## AlAs2B4P3 [R3m], N-for-As substitution (4-fold site), 1 in 14
DFT-HSE06 results
length of lattice vector a: 3.359 Å
unit-cell edge length c: 42.08 Å
⟨dNN⟩ (dopant site, 4-fold coordination): 1.709 Å
ΔV/V (per-atom volumes): -2.055 %

## Fe9Hf2Zr [R-3m]
DFT-PBEsol results
length of lattice vector a: 4.796 Å
unit-cell edge length c: 23.42 Å